First-principles data

r²SCAN predicts that AlCo (Pm$\bar{3}$m) (under uniaxial strain perpendicular to (100), in-plane lattice parameters fixed) (remark: run without spin, though a magnetic state lies lower at the highest stress; past the first instability in r2SCAN) has an in-plane normal stress in the [010] direction at the highest stress (tensile positive, compressive negative) of 23.5 GPa, an in-plane normal stress σ ⊥ [010] at σ$_{max}$ (+ for tension) of 23.5 GPa, a smallest cobalt–cobalt separation at maximum stress between atoms that were neighbours at zero strain of 2.82 Å, a d$_{max}$(Co–Co) at peak stress over the neighbour pairs of the undeformed lattice of 4.43 Å, a smallest aluminum–aluminum separation at maximum stress between atoms that were neighbours at zero strain of 2.82 Å and a d$_{max}$(Al–Al) at peak stress over the neighbour pairs of the undeformed lattice of 4.43 Å.
r²SCAN gives SiC (F$\bar{4}$3m) (under uniaxial strain perpendicular to (110), in-plane lattice parameters fixed) an in-plane normal stress in the [001] direction at the highest stress (tensile positive, compressive negative) of 15.7 GPa, an in-plane normal stress σ ⊥ [001] at σ$_{max}$ (+ for tension) of 0.10 GPa, a shortest interatomic distance d(Si–C) at the highest stress for pairs that were neighbours before straining of 1.87 Å and a maximum Si–C bond length at peak stress (bonds as defined in the unstrained crystal) of 2.25 Å.